formula & space group & case & theory & remark & result \\
\hline
Ni$_3$Sn$_4$ & No. 12 & - & WC & - & density of states within about 0.2 eV of the Fermi energy 0.426 states/eV per atom \\
Pd$_2$SO & No. 69 & - & LDA & - & atomic volume 14.7 Å3/atom \\
antiperovskite Sc3InN & Pm-3m & - & r2SCAN & without LO-TO splitting & highest Γ-point phonon frequency 476 1/cm \\
3R-moly disulfide & - & ε = +3% along [11-20], all other strain components zero & r²SCAN+D3(BJ) & - & ΔE vs. the undeformed cell 10.50 meV atom⁻¹; uniaxial stress (tension positive) 6.329 GPa \\
Al5NP3As & R3m & - & r2SCAN & - & calculated minimum direct energy gap 0.407 eV \\
SSb₂SeTe & P2/m & - & LDA & - & G$_H$ 25.81 GPa; VRH Young's modulus 64.36 GPa; maximum phonon frequency at Γ (simulation cell) 212.8 1/cm; Poisson's ratio (Hill) 0.247 \\
zinc-blende BeS & F-43m & +1% biaxial strain in the (111) plane & GAM & - & atomic volume 15.1 Å3/atom \\
ordered Mg$_{0.75}$Zn$_{0.25}$O & No. 65 & +2.4% (001) biaxial strain & HSE06 & - & calculated energy band gap 4.87 eV \\
PbHgSSe & No. 156 & - & TM & - & calculated minimum direct energy gap 1.031 eV \\
Sc2RuNi & P4/mmm & - & AM05 & - & heat of formation -0.53 eV per atom \\
Rh$_3$P$_2$ & No. 115 & - & HSE06 & - & density of states within about 0.2 eV of the Fermi energy 0.332 states/eV per atom \\
K2TeCl4 & I4/mmm & - & vdW-DF2 & - & calculated energy band gap 1.60 eV \\
Ag$_3$Pd & No. 221 & - & HSE06 & - & atomic volume 16.9 Å3/atom \\
Zr$_6$Si$_2$Al & No. 189 & - & PBEsol & - & atomic volume 19.7 Å3/atom \\
Bi$_2$ScO$_4$F & No. 12 & - & PBEsol & - & bulk modulus K 109 GPa \\
YAlSi2O7 & C2 & - & PBEsol & - & θ$_D$ from the mean sound velocity 645.5 K \\
Cs$_2$SiH$_6$ & No. 225 & - & AM05 & - & orientationally averaged effective hole mass (harmonic average) 1.832 m_e; G$_H$ 8.97 GPa; VRH Young's modulus 22.47 GPa; C$_{11}$ 27.83 GPa; C$_{12}$ 8.84 GPa \\
CdZn$_2$SeTe$_2$ & No. 156 & - & r2SCAN & - & heat of formation -0.60 eV per atom \\
HfPtAg & No. 107 & - & HISS & - & lowest zone-center optical phonon frequency (negative if imaginary) 118.9 1/cm \\
V$_2$Si & No. 140 & - & LDA & without LO-TO splitting & highest Γ-point phonon frequency 536 1/cm \\
Ba$_2$SrTl$_2$AsP$_3$ & No. 8 & - & HSE06 & - & atomic volume 29.2 Å3/atom \\
ordered LiIn$_{0.5}$Ga$_{0.5}$Se$_{0.5}$Te$_{1.5}$ & No. 1 & at 6 GPa & rev-vdW-DF2 & - & atomic volume 22.7 Å3/atom \\
Al$_6$P$_3$As$_2$Sb & No. 115 & - & PBEsol & without LO-TO splitting & highest Γ-point phonon frequency 436 1/cm \\
HfYB4 & Pmmm & - & PBEsol & without LO-TO splitting & highest Γ-point phonon frequency 810 1/cm \\
Rb$_2$NaLi$_3$H$_6$ & No. 5 & - & PBEsol & - & heat of formation -0.28 eV per atom \\
Zr$_2$CSi & No. 31 & - & PET-OMat-S (machine-learned potential) & doubtful: it relaxed to a cell whose proportions differ from the given one's by over 8%; without LO-TO splitting & highest Γ-point phonon frequency 540 1/cm \\
AgSn$_2$Te$_3$ & No. 71 & +3% [010] uniaxial strain & PBEsol & - & density of states within about 0.2 eV of the Fermi energy 0.383 states/eV per atom; ΔE vs. the undeformed cell 7.622 meV atom⁻¹; uniaxial stress (tension positive) 2.735 GPa \\
wolframite-type scandium orthotantalate & - & +2% [100] uniaxial strain & r²SCAN+D3(BJ) & - & ε$_s$ 22.1 \\
ordered Hf$_{0.5}$Zr$_{0.5}$SeTe & No. 164 & - & rVV10 & - & density of states within about 0.2 eV of the Fermi energy 0.267 states/eV per atom; G$_H$ 20.37 GPa; VRH Young's modulus 50.21 GPa; C$_{11}$ 82.70 GPa; C$_{12}$ 16.64 GPa; C$_{13}$ 12.73 GPa \\
ordered Cd$_{0.8}$Mg$_{0.2}$Se$_{0.4}$Te$_{0.6}$ & No. 160 & - & HSE06 & - & calculated minimum direct energy gap 1.145 eV \\
LuBiO$_3$ & No. 148 & at 2 GPa & PBEsol & - & calculated minimum direct energy gap 2.349 eV \\
YCd2AsO6 & R3 & - & HISS & - & calculated energy band gap 4.69 eV \\